Calculated properties

- zinc-blende InP (F-43m), Be-on-In substitution next to an O-on-P substitution, charge +2, Cs symmetry, atom: the defect's O, with 1 Be and 1 P as neighbours: DFT (r2SCAN) Einstein frequency along the stiffest axis (all other atoms fixed) 845 1/cm, single-atom vibrational frequency along the axis of intermediate stiffness with all other atoms frozen 364 1/cm, single-atom vibrational frequency in the softest direction with all other atoms frozen 190 1/cm
- amorphous In-Ga-Zn oxide (In:Ga:Zn = 2:1:2), Zn atom (bonded to 4 O; 2.72 Å from the defect) at an O vacancy holding two H (charge +2; as one H on metal and a hydroxyl; the missing O was bonded to 1 In, 1 Ga and 1 Zn; nearest metals Ga at 1.7 Å, In at 2.3 Å, Zn at 2.4 Å, In at 3.3 Å and Zn at 3.4 Å): DFT (r2SCAN) (remark: not checked against measurements; a learned potential made the glass; without the cell's charged background, about 0.2 eV higher per unit of positive charge; with the core hole its sign may differ) initial-state contribution to the Zn 1s binding energy shift from the average over Zn atoms in the defect-free film 0.03 eV, change in the atom's initial-state Zn 1s binding energy on introducing the defect -0.19 eV
- Cu(CH3N(CH2)CH2CH(CH3)O)(dmap) adsorbed on Al/Cu-terminated θ-CuAl2(101), dmap: 1-dimethylamino-2-propoxide: optB88-vdW//rev-vdW-DF2 (remark: the same calculation in rev-vdW-DF2 missed its lab check; the surface itself rearranges; some starts fell apart, so it may be short-lived) formation energy relative to Cu(s), CH4(g), NH3(g), H2O(g) and H2(g) 6.42 eV
- 2H-AlN, Al self-interstitial, net spin 0 μB at charge +3 and 1 μB at charge +2, in a metastable form at charge +2: HISS (remark: one charge is never the lowest (negative U); one vibration describes it poorly; such barriers missed their lab check, and real ones can be far lower) non-radiative electron-capture barrier by Marcus theory, starting from charge state +3 0.04 eV, Marcus barrier for hole capture in charge state +2 0.98 eV
- bare zinc-blende ZnS(110), etch step *ZnBr + HBr(g) → *ZnBr-Br + H (on 1 S), where Br is shared with Zn (HBr splitting its H-Br bond; once the site has reacted with 1 HBr), 1.22 nm² cell: r²SCAN+rVV10 Zn-Br distance of the newly formed bond in the product 2.42 Å
- Ga-Zn-O in the amorphous phase (Ga:Zn at. ratio 2:1), Ga atom (bonded to 4 O at 1.82 to 1.89 Å), defect-free, quenched sample 8: LAK on r²SCAN geometries (remark: such values missed their lab check; a learned potential made the glass) ⁷¹Ga QCC (C_Q) 17.7 MHz
- gas-phase abstraction Pt(CH3)2(cod) + F → Pt(CH2)(CH3)(cod) + HF, cod: 1,5-cyclooctadiene: ωB97X-D3(BJ) charge on Pt in the first product from Hirshfeld population analysis 0.35 e, newly formed F–H bond distance in product 2 0.93 Å, Mayer bond order (MBO) of the newly formed F–H bond in the second product 0.97, F Hirshfeld charge (product 2) -0.22 e
- reaction of the OH⁻ ion with SiH(GeH3)F-H (a cluster model of SiGe) in water that breaks the Si-H bond, 3 further explicit waters, etchant at 1 mol/L, associative path: LC-ωPBE-D3(BJ)/SMD//B3LYP-D4 (remark: this method missed its lab check; the change with temperature is unreliable; rough, as its top isn't a saddle) log10 of the per-bond transition state theory rate in s⁻¹ at 80 °C in 1 M etchant 6.3
- zinc blende AlN with Mg on 25% of the cation sites and Ge on 25% of the cation sites, stress-free, one quasi-random Al24Mg12Ge12N48 cell: r²SCAN+rVV10 (remark: the same calculation in HSE06 missed its lab check) calculated E_gap (counting any defect levels) 2.3 eV
- B solute at the Σ9(221)[1-10] STGB in bcc W, one solute atom per 0.90 nm²: DFT (PBEsol) (remark: only its sign in r2SCAN was checked against measurements) Rice-Wang change in work of separation per solute atom, solute left in its as-cleaved position (negative if embrittling) 2.14 eV
- amorphous In-Ga-Zn oxide (In:Ga:Zn = 4:1:1), O atom (bonded to 3 In; 2.61 Å from the defect) at an O vacancy with one H 2.5 Å away (charge -1; as H on metal; the missing O was bonded to 4 In; the metals nearest to the vacant site are In at 1.9 Å, In at 2.0 Å, In at 2.0 Å, In at 2.4 Å and In at 3.7 Å): HSE06 on r²SCAN geometries (remark: such values missed their lab check; a learned potential made the glass; the structure isn't a minimum in HSE06; it may ionize in a larger cell; metals trap two of the electrons, and in HSE06 such forms are almost never as stable as charge +1; includes a lasting rearrangement of the glass; the sign means little, as η is near 1) electric quadrupole coupling constant C_Q of the O-17 nucleus 4.63 MHz
- the reaction Ir(hfac)(CO)2(g) + 15/4 O2(g) → Ir(s) + 5/2 CF2O(g) + 9/2 CO2(g) + HF(g), hfac: hexafluoroacetylacetonate: rev-vdW-DF2 (remark: this method missed its lab check, putting depositions too far uphill) electronic contribution to the reaction energy -16.53 eV, reaction free energy ΔG(T = 200 °C, pi = 1 bar for each gas) -18.82 eV, reaction free energy ΔG(T = 300 °C, pi = 1 bar for each gas) -19.28 eV, reaction free energy ΔG(T = 400 °C, pi = 1 bar for each gas) -19.75 eV
- In-Ga-O in the amorphous phase (In:Ga at. ratio 3:1), In atom (bonded to 6 O; to 5 O without the defect; 3.26 Å from the defect) at an O vacancy (charge +2; the missing O was bonded to 3 In and 1 Ga; nearest metals In at 2.2 Å, Ga at 2.2 Å, In at 2.3 Å, In at 2.5 Å and In at 3.3 Å): HSE06 on r²SCAN geometries (remark: such values missed their lab check, which had only other elements; a learned potential made the glass; the structure isn't a minimum in HSE06; the sign means little, as η is near 1) ¹¹⁵In quadrupole coupling C_Q (eQV_zz/h) -232 MHz
- GaN(0001) covered by 3/4 ML OH + 1/4 ML H2O at Ga atop sites, band of the Ga-O stretch of OH bonded to Ga (mixed with the torsion of OH bonded to Ga; 10 modes per cell), 1.0 nm² cell: rev-vdW-DF2 (remark: the slab has an unscreened polarization field) intensity-weighted ⟨ν̃_harm⟩ 574 1/cm
- gas-phase dissociative electron attachment e⁻ + CoCp(SMe2) → CoCp⁻ + Me2S: PBE0-D3(BJ)//ωB97X-D3(BJ) (remark: not checked against measurements; a structure keeps a stray imaginary mode) 0 K thermochemical limit for the reaction 0.66 eV
- layered hexagonal (held flat) AlN with Sr on 8.33% of the cation sites and Sn on 8.33% of the cation sites, stress-free, one quasi-random Al40Sr4Sn4N48 cell: HSE06 on r²SCAN+rVV10 geometries (remark: not checked against measurements) valence band edge relative to the wurtzite VBM, with levels aligned at the anions 0.50 eV, conduction band minimum relative to that of the wurtzite phase, anion-aligned 0.32 eV